{"formula": "LiNi5P", "sg": "P4/mmm, tetragonal", "case": "+3% axial strain in the [110] direction", "xc": "DFT-LDA", "mean density of states in a window of roughly ±0.2 eV centred on EF [states/eV per atom]": 1.175, "maximum local spin moment [μ_B]": 0.000}
{"formula": "Hf2CSe MAX phase", "xc": "rev-vdW-DF2", "mean density of states in a window of roughly ±0.2 eV centred on EF [states/eV per atom]": 0.176}